Simulation summary

1. bare (111)-oriented rhodium surface, Cl atom (in Cl2Si; bonded to Si, and to Rh of the surface) of reacted SiHCl3 (split into Cl2Si (on Rh), H (on Rh) and Cl (on Rh)), coverage 1.01 per nm²: r2SCAN on r2SCAN+rVV10 geometries (remark: other products may be lower) Bader charge of Cl (ground state) -0.65 e, Bader charge of Cl (with the core hole, counting its charge) -0.08 e, adsorbate's gain of Bader electrons with the core hole (which overstates the charge transfer) 0.76
2. bare hexagonal La2O3(0001), Cl atom (in Cl4Si2; bonded to Si; one of 2 alike) of reacted Si2Cl6 (split into Cl4Si2 (on La and O) and 2 × Cl (on La)), coverage 0.83 per nm²: r2SCAN on r2SCAN+rVV10 geometries (remark: other products may be lower; a little less sure, as it converged slowly) Bader charge of Cl (with the core hole, counting its charge) 0.02 e, adsorbate's gain of Bader electrons with the core hole (which overstates the charge transfer) 0.19
3. bare In₀.₅Ga₀.₅As (110) substrate, Cl atom (bonded to Mo) of intact adsorbed MoO2Cl2, coverage 0.69 per nm²: r2SCAN on r2SCAN+rVV10 geometries (remark: the alloy is an ordered stand-in) Bader charge of Cl (ground state) -0.47 e
4. tetragonal NbAl₃ (space group I4/mmm, #139), V_Nb–Cl complex, Cl next to 8 Al: r²SCAN Bader charge of Cl -1.31 e, Bader volume of Cl 20.5 Å³
5. bare 4H-SiC(11-20), Cl atom (in Cl3Si; bonded to Si; one of 2 alike) of reacted SiCl4 (split into Cl3Si (on C and Si) and Cl (on Si)), coverage 0.93 per nm²: r2SCAN on r2SCAN+rVV10 geometries (remark: other products may be lower) Bader charge of Cl (ground state) -0.72 e, Bader charge of Cl (with the core hole, counting its charge) 0.02 e, adsorbate's gain of Bader electrons with the core hole (which overstates the charge transfer) 0.26, range of the initial-state Cl 2p3/2 shifts over the like atoms (highest less lowest) 0.34 eV
6. clean m-HfO₂(1̄11), Cl atom (bonded to Al, and to Hf of the surface; one of 2 alike) of intact adsorbed AlCl3, coverage 0.76 per nm²: r2SCAN on r2SCAN+rVV10 geometries Bader charge of Cl (ground state) -0.77 e, Bader charge of Cl (with the core hole, counting its charge) 0.00 e, adsorbate's gain of Bader electrons with the core hole (which overstates the charge transfer) 0.16
7. hexagonal TiB₂ (space group P6/mmm, #191), Clᵢ center, most stable site, Cl next to 1 B and 3 Ti: r²SCAN Bader charge of Cl -1.11 e, Bader volume of Cl 12.1 Å³
8. bare (111)-oriented copper surface, Cl atom (bonded to Si) of intact adsorbed SiCl3, coverage 1.14 per nm²: r2SCAN on r2SCAN+rVV10 geometries Bader charge of Cl (ground state) -0.74 e, Bader charge of Cl (with the core hole, counting its charge) -0.06 e, adsorbate's gain of Bader electrons with the core hole (which overstates the charge transfer) 0.61
9. bare TiN (100) substrate, Cl atom (in AlCl2; bonded to Al, and to Ti of the surface; one of 2 alike) of the adsorbed product of the step AlCl3 → AlCl2* + Cl*, coverage 0.86 per nm²: r2SCAN on r2SCAN+rVV10 geometries (remark: the product may have lower forms) Bader charge of Cl (ground state) -0.81 e, Bader charge of Cl (with the core hole, counting its charge) -0.10 e, adsorbate's gain of Bader electrons with the core hole (which overstates the charge transfer) 0.61, range of the initial-state Cl 2p3/2 shifts over the like atoms (highest less lowest) 0.06 eV
10. m-ZrO₂, Cl_O-F_O complex, charge 0, on the O site with 3 Zr at 2.05 to 2.16 Å, atom: Cl with 4 Zr at 2.46 to 3.13 Å, 1 F at 2.59 Å and 8 O at 2.72 to 3.06 Å, part of the defect: r²SCAN Bader charge of Cl (ground state) -0.70 e
11. bare C54-TiSi2(001), Cl atom (in Cl2MoO; bonded to Mo, and to Ti of the surface; Cl-Mo 2.41 Å, Cl-surface Ti 2.46 Å) of reacted MoOCl4 (split into Cl2Mo (on Si and Ti), O (on Si and Ti) and 2 × Cl (on Ti)), coverage 0.64 per nm²: r2SCAN on r2SCAN+rVV10 geometries (remark: the thin slab distorts; the surface is metastable, as it has a lower form; other products may be lower) Bader charge of Cl (ground state) -0.64 e, Bader charge of Cl (with the core hole, counting its charge) -0.07 e, adsorbate's gain of Bader electrons with the core hole (which overstates the charge transfer) 0.66
12. clean (010) surface of β-Ga₂O₃, Cl atom (in Cl4Ta; bonded to Ta, and to Ga of the surface; Cl-Ta 2.40 Å, Cl-surface Ga 2.36 Å; one of 2 alike) of reacted TaCl5 (split into Cl4Ta (on Ga and O) and Cl (on Ga)), coverage 0.73 per nm²: r2SCAN on r2SCAN+rVV10 geometries (remark: the surface is metastable, as it has a lower form; other products may be lower) Bader charge of Cl (ground state) -0.55 e, Bader charge of Cl (with the core hole, counting its charge) 0.07 e, adsorbate's gain of Bader electrons with the core hole (which overstates the charge transfer) 0.28
13. Ge(100)-2×1 surface saturated with H–Ge–Ge–SH dimers, all oriented the same way within a row, Cl atom (in Cl3Ti; bonded to Ti; accepting an H bond from S; one of 3 alike) of the adsorbed product of the step S-H* + TiCl4 → S-TiCl3* + HCl, coverage 0.78 per nm²: r2SCAN on r2SCAN+rVV10 geometries (remark: the product may have lower forms; less sure, as electrons probably drifted into a level that the hole pulls down) Bader charge of Cl (with the core hole, counting its charge) 0.07 e, adsorbate's gain of Bader electrons with the core hole (which overstates the charge transfer) 0.30
14. pristine CoSi₂(111) terminated by a complete Si–Co–Si triple layer, Cl atom (bonded to Si and Co of the surface) of reacted PCl3 (split into P (on Co and Si), 2 × Cl (on Si) and Cl (on Co and Si)), coverage 0.91 per nm²: r2SCAN on r2SCAN+rVV10 geometries (remark: other products may be lower) Bader charge of Cl (ground state) -0.70 e, Bader charge of Cl (with the core hole, counting its charge) -0.10 e, adsorbate's gain of Bader electrons with the core hole (which overstates the charge transfer) 0.41
15. bare (110)-oriented tantalum surface, Cl atom (bonded to 3 Ta of the surface; one of 2 alike) of reacted SiHCl3 (split into ClSi (on Ta), H (on Ta) and 2 × Cl (on Ta)), coverage 0.81 per nm²: r2SCAN on r2SCAN+rVV10 geometries (remark: other products may be lower) Bader charge of Cl (ground state) -0.70 e, Bader charge of Cl (with the core hole, counting its charge) -0.15 e, adsorbate's gain of Bader electrons with the core hole (which overstates the charge transfer) 0.52, range of the initial-state Cl 2p3/2 shifts over the like atoms (highest less lowest) 0.09 eV
16. (0001) face of beta-Si₃N₄ bearing 6.0 NH₂ and 6.0 NH species per square nanometre, Cl atom (in Cl3H5HfN3Ti; bonded to Ti; one of 2 alike) of the adsorbed product of the step Hf-N-H* + TiCl4 → Hf-N-TiCl3* + HCl (earlier: HfCl4 binds at N-H and loses Cl as HCl, then NH3 replaces the grafted group's Cl with NH2, releasing HCl (three times)), coverage 0.67 per nm²: r2SCAN on r2SCAN+rVV10 geometries (remark: the product may have lower forms) Bader charge of Cl (ground state) -0.68 e, Bader charge of Cl (with the core hole, counting its charge) 0.03 e, adsorbate's gain of Bader electrons with the core hole (which overstates the charge transfer) 0.14, range of the initial-state Cl 2p3/2 shifts over the like atoms (highest less lowest) 0.10 eV